[r²SCAN+rVV10] HgGeSe in P3m1 (remark: may be too low, without LO-TO splitting): highest phonon frequency = 276 cm-1
[DFT (r2SCAN)] K₂CdP₂O₇ in No. 15: highest phonon frequency = 1228 cm-1, highest longitudinal phonon frequency at gamma = 1228 cm-1, mean phonon frequency = 424 cm-1, Debye temperature of the mean phonon frequency = 814 K, widest phonon gap = 136 cm-1, zero point energy = 78.9 meV/atom
[DFT (r2SCAN)] Rb2Bi2(SeO3)3F2 in Cm: highest phonon frequency = 830 cm-1, highest longitudinal phonon frequency at gamma = 830 cm-1, mean phonon frequency = 284 cm-1, Debye temperature of the mean phonon frequency = 544 K, widest phonon gap = 139 cm-1, zero point energy = 52.8 meV/atom
[DFT (r2SCAN)] Ca₅N₂Se₂ in No. 12: highest phonon frequency = 494 cm-1, highest longitudinal phonon frequency at gamma = 489 cm-1, mean phonon frequency = 211 cm-1, Debye temperature of the mean phonon frequency = 406 K, widest phonon gap = 0 cm-1, zero point energy = 39.3 meV/atom
[r²SCAN+rVV10] InGaSeS2 in Cmc21: highest phonon frequency = 413 cm-1, highest longitudinal phonon frequency at gamma = 413 cm-1, mean phonon frequency = 188 cm-1, Debye temperature of the mean phonon frequency = 361 K, widest phonon gap = 22 cm-1, zero point energy = 35.0 meV/atom
[DFT (r2SCAN)] CaZrGeO₅ in No. 2: highest phonon frequency = 882 cm-1, mean phonon frequency = 365 cm-1, Debye temperature of the mean phonon frequency = 701 K, widest phonon gap = 0 cm-1, zero point energy = 67.9 meV/atom, isochoric specific heat at 298 K = 0.533 J/(g K)
[r²SCAN+U] TbMnO3 in Pnma: highest phonon frequency = 667 cm-1, highest longitudinal phonon frequency at gamma = 667 cm-1, mean phonon frequency = 335 cm-1, Debye temperature of the mean phonon frequency = 642 K, widest phonon gap = 0 cm-1, zero point energy = 62.3 meV/atom
[r²SCAN+U] Ba₂SmMoO₆ in No. 2: highest phonon frequency = 788 cm-1, mean phonon frequency = 270 cm-1, Debye temperature of the mean phonon frequency = 518 K, widest phonon gap = 67 cm-1, zero point energy = 50.2 meV/atom, isochoric specific heat at 298 K = 0.340 J/(g K)
[r²SCAN+rVV10] LaHICl in No. 186: highest phonon frequency = 1081 cm-1, highest longitudinal phonon frequency at gamma = 1081 cm-1, mean phonon frequency = 323 cm-1, Debye temperature of the mean phonon frequency = 621 K, widest phonon gap = 500 cm-1, zero point energy = 60.2 meV/atom
[DFT (r2SCAN)] Mg₄GeSi in No. 166: highest phonon frequency = 349 cm-1, highest longitudinal phonon frequency at gamma = 335 cm-1, mean phonon frequency = 213 cm-1, Debye temperature of the mean phonon frequency = 409 K, widest phonon gap = 0 cm-1, zero point energy = 39.7 meV/atom
[DFT (r2SCAN)] YTa₇O₁₉ in No. 188: highest phonon frequency = 991 cm-1, mean phonon frequency = 377 cm-1, Debye temperature of the mean phonon frequency = 724 K, widest phonon gap = 31 cm-1, zero point energy = 70.2 meV/atom, isochoric specific heat at 298 K = 0.303 J/(g K)
[DFT (r2SCAN)] Ca₂AgO₃ in No. 12 (remark: has imaginary modes; may be too low, without LO-TO splitting): highest phonon frequency = 522 cm-1
[r²SCAN+rVV10] Mo₃Te₄S₂ in No. 156 (remark: has imaginary modes; may be too low, without LO-TO splitting): highest phonon frequency = 425 cm-1
[r²SCAN+rVV10] BaSrAgBi in No. 216: highest phonon frequency = 123 cm-1, highest longitudinal phonon frequency at gamma = 109 cm-1, mean phonon frequency = 70 cm-1, Debye temperature of the mean phonon frequency = 134 K, widest phonon gap = 0 cm-1, zero point energy = 13.0 meV/atom
[DFT (r2SCAN)] Li₃CuO₃ in No. 136: highest phonon frequency = 703 cm-1, highest longitudinal phonon frequency at gamma = 703 cm-1, mean phonon frequency = 413 cm-1, Debye temperature of the mean phonon frequency = 792 K, widest phonon gap = 0 cm-1, zero point energy = 76.8 meV/atom
[DFT (r2SCAN)] Gd2MoO6 in I41/acd: highest phonon frequency = 916 cm-1, mean phonon frequency = 347 cm-1, Debye temperature of the mean phonon frequency = 665 K, widest phonon gap = 149 cm-1, zero point energy = 64.5 meV/atom, isochoric specific heat at 298 K = 0.342 J/(g K)